Compound	Symmetry	Functional	Remark	ΔE$_{mix}$ vs. R3m PbSnSe$_2$ and R3m PbSnS$_2$ [meV/atom]
Pb3Sn3Se4S2	P1	hybrid DFT (HSE06)	doubtful: it includes the strain energy of another functional's geometry	3.186